First-principles data

Q: What does BEEF-vdW give for a two-dimensional (2D) nanosheet of triclinic NbSe₂Cl₂ (No. 2) (2-layer)?
A: The electron band mass is 2.18 m₀.

Task: estimate the mBJ result for rhombohedral Ag₆AsPO₈ (No. 146).
Answer: electron band mass 0.49 m₀

Task: estimate the MGGAC result for monoclinic Ga₂V₂O₇ (No. 12).
Answer: electron band mass 0.95 m₀

Q: What does DFT-PBEsol give for tetragonal MgZn₂WN₄ (No. 121)?
A: The electron band mass is 0.60 m₀.